Computed values

HSE06, of the electrons alone, at long wavelengths gives Sc2(CH2O2N)(OCN)(OH)3F (space group P1) a birefringence of 0.196 and a refractive index of 1.592. r2SCAN, of the electrons alone, at long wavelengths predicts that HfP2O7 (space group P21/c) has a birefringence of 0.063 and a refractive index of 1.636. r2SCAN, of the electrons alone, at long wavelengths predicts that ScTaO4 (space group P-421m) has a birefringence of 0.089 and a refractive index of 2.195. HSE06, of the electrons alone, at long wavelengths gives ZrNbO3N (space group P21/c) a birefringence of 0.170 and a refractive index of 2.553. r2SCANh, of the electrons alone, at long wavelengths predicts that GeNb2O6 (space group Cc) has a birefringence of 0.169 and a refractive index of 2.340. r2SCAN, of the electrons alone, at long wavelengths gives ZnAl2TiN4 (space group Pc) a birefringence of 0.082 and a refractive index of 2.365. PBE0, of the electrons alone, at long wavelengths gives MgCl2 (space group Fd-3m) a birefringence of 0.000 and a refractive index of 1.629. When MgCl2 (chloromagnesite) is measured, the refractive index is 1.675 (at 589 nm, single value). r2SCAN, of the electrons alone, at long wavelengths gives Ge4Si5O18 (space group C2/c) a birefringence of 0.016 and a refractive index of 1.619. r2SCAN, of the electrons alone, at long wavelengths predicts that ScGaAlN3 (space group Cc) has a birefringence of 0.042 and a refractive index of 2.316. r2SCAN, of the electrons alone, at long wavelengths gives Li3MgZrNb3W4O24 (space group R3) a birefringence of 0.058 and a refractive index of 2.226. r2SCAN, of the electrons alone, at long wavelengths predicts that LiBi3S5 (space group P-1) has a birefringence of 0.406 and a refractive index of 3.248. r2SCAN, of the electrons alone, at long wavelengths predicts that CaAlB3O7 (space group Cmme) has a birefringence of 0.010 and a refractive index of 1.733. In the lab, it shows a refractive index of 1.717 (johachidolite, at 589 nm, single value). r2SCAN, of the electrons alone, at long wavelengths gives Mg5Mo4Re2O24 (space group P-1) a birefringence of 0.032 and a refractive index of 1.555. r2SCAN, of the electrons alone, at long wavelengths predicts that Sc6WO12 (space group R-3) has a birefringence of 0.050 and a refractive index of 2.194. r2SCAN, of the electrons alone, at long wavelengths gives KNa2Pb3Mg3In3Se12 (space group I222) a birefringence of 0.084 and a refractive index of 2.963. r2SCAN, of the electrons alone, at long wavelengths predicts that Ca2Zr7O16 (space group P-1) has a birefringence of 0.143 and a refractive index of 2.117. PBEsol+U, on the structure from r2SCAN+rVV10, of the electrons alone, at long wavelengths gives Bi2VTe4 (space group R-3m) a birefringence of 0.805 and a refractive index of 4.606. HSEsol, of the electrons alone, at long wavelengths predicts that CsCuZnTiS4 (space group P2) has a birefringence of 0.340 and a refractive index of 1.978. r2SCANh, of the electrons alone, at long wavelengths predicts that Ga4Al2P4S3 (space group Imm2) has a birefringence of 0.120 and a refractive index of 2.573. r2SCANh, of the electrons alone, at long wavelengths gives KAgS (space group Cmcm) a birefringence of 0.289 and a refractive index of 2.016. r2SCAN+U, of the electrons alone, at long wavelengths gives Ta3V5O20 (space group P1) a birefringence of 0.202 and a refractive index of 2.227. r2SCANh, of the electrons alone, at long wavelengths gives ScSbS3 (space group Pnma) a birefringence of 0.083 and a refractive index of 2.937. r2SCAN, of the electrons alone, at long wavelengths gives Ca2Y2Sc2ZrTiO12 (space group Pc) a birefringence of 0.040 and a refractive index of 2.125. r2SCANh, of the electrons alone, at long wavelengths gives GaWN3 (space group Cc) a birefringence of 0.121 and a refractive index of 2.217.